DFT results

r²SCAN gives γ-Ni₃Mo a bulk modulus K of 256 GPa.
Boltzmann equation in r2SCAN+U, with Ir's mass set to 55.9 predicts that FeIrO4 (I41md) (temperature: 300, mass of: Ir, mass: 55.9) (remark: without scattering by electrons or spins) has a b-axis κ_L at 300 K (r2SCAN+U, phonon BTE, one element's mass altered) of 15.67 W m⁻¹ K⁻¹ and a κ_L along c at 300 K (r2SCAN+U BTE, modified mass for one element) of 16.22 W m⁻¹ K⁻¹.
r2SCAN+rVV10 predicts that MgSr₂H₆ (P-3m1, No. 164) has a cell volume per atom of 11.9 Å^3/atom.
r2SCAN+rVV10 predicts that Cu₂K₂Te₅ (Cmcm, No. 63) has a bulk modulus K of 28 GPa.
GGA-PBEsol predicts that Cu₂Ni₅Nb (I4/mmm, No. 139) has an electron-phonon-coupling-weighted log-average phonon energy of 20.6 meV and a product λ⟨ω²⟩ of EPC constant and mean square phonon frequency of 58 meV².
r²SCAN predicts that AlScB₃ (Cmcm, No. 63) has an absolute ratio of negative- to positive-Grüneisen mode contributions to thermal expansion at 300 K, calculated with r²SCAN of 0.00 %, a mean linear thermal expansion coefficient at 300 K within the full quasi-harmonic approximation (r2SCAN) of 7.6 ppm/K and a r2SCAN thermal pressure coefficient between 300 and 1000 K of 5.19 MPa/K.
r²SCAN gives a (010)-oriented Ga₉Rh₃Y₂ surface (Cmcm, No. 63) a surface energy σ of 1.41 J/m2.
r²SCAN gives a (100)-oriented Ga₄SbP₃ surface (P-43m, No. 215) a surface energy σ of 0.91 J/m2.
r²SCAN gives Ti(CO3)2 (Pa-3) (temperature: 300) a phonon thermal conductivity κ_ph in the direction where it is highest, from the Boltzmann equation with r2SCAN at 300 K of 1.38 W m⁻¹ K⁻¹, a κ_L (avg., isotopically pure, 300 K, r2SCAN-BTE) of 1.38 W m⁻¹ K⁻¹, a proportion of heat-carrying phonon scattering due to four-phonon interactions in an r2SCAN BTE calculation at 300 K of 33.2 %, a phonon mean free path at 50% cumulative lattice thermal conductivity at 300 K (BTE, r2SCAN) of 2.8 nm, a lattice contribution to the thermal conductivity along a at 300 K (Boltzmann transport, r2SCAN functional) of 1.38 W m⁻¹ K⁻¹ and a component of the lattice thermal conductivity tensor along b at 300 K (DFT-r2SCAN, BTE) of 1.38 W m⁻¹ K⁻¹.
r²SCAN predicts that Nb₄O₅ (P4₂/nmc, No. 137) has a bulk modulus K of 247 GPa.
r²SCAN predicts that a (0001)-oriented Pd₂KSe₃ surface (R-3m, No. 166) has a surface energy σ of 0.16 J/m2.
an independent-particle absorption spectrum (r2SCAN, shifted to G0W0's gap) predicts that Sr₂SbCl (R-3m, No. 166) has a calculated absorption onset relative to the band gap of 0.05 eV, a birefringence value (Δn) at λ = 589 nm of 0.165 and a RI at 589 nm of 2.74.
r2SCAN+rVV10 predicts that a (22-1)-oriented Sn₆Se₅ surface (C2/m, No. 12) has a surface energy σ of 0.29 J/m2.
HSE gives NbO₅As (P4/n, No. 85) (temperature: 300) a c-axis lattice thermal conductivity at 300 K from the Boltzmann transport equation with HSE06 of 4.45 W m⁻¹ K⁻¹.
r²SCAN predicts that BaCdIn (C2/m) has a phonon-limited resistivity at 300 K along the most conductive direction (r2SCAN) of 54.70 uOhm cm.
r²SCAN predicts that a (131)-oriented ZrSi2-type HfGe₂ surface has a vacuum work function of 4.39 eV.
MPB, on r2SCAN with the gap of HSE06 gives SnHgRb₂Te₄ (I-42m, No. 121) (remark: the shortest wavelength that was tried) a shortest wavelength with anomalous dispersion in a waveguide of 1040 nm.
r²SCAN gives a (011)-oriented Ti₂AlO₅ surface (Cmcm, No. 63) a surface energy σ of 1.03 J/m2.
r²SCAN gives a (101)-oriented Ti₄ON surface (P2/m, No. 10) a surface energy σ of 2.24 J/m2.
In experiments on GaP (F-43m), the density is 4138 kg/m³ (zincblende, 298 K) and the cohesive energy is 174 kcal/mol (zincblende). r2SCAN+rVV10 predicts that 3C-GaP has a calculated density of 4.16 g/cc, a formation energy ΔE_cp relative to the most competing phases of -433 meV atom⁻¹ and a cohesive energy E_c of 3.80 eV/atom.
r²SCAN predicts that HgAg₂SiSe₄ (I-42m, No. 121) has a high-frequency dielectric constant ε_∞ (r2SCAN) of 9.20.
r2SCAN+rVV10 gives Cd5OS4 (Cmc21) a formation energy of -0.86 eV/atom.
anisotropic Eliashberg theory in r2SCAN gives AgMg₂Sc₂ (I4/mmm, No. 139) a T_c (anisotropic Eliashberg, r2SCAN) of 0.1 K.
Boltzmann equation in r2SCAN+rVV10 gives ZnHg₄Te₅ (R3m, No. 160) an average relative linewidth ⟨Γ/ω⟩ at 300 K from the r2SCAN phonon Boltzmann equation of 9.46 %.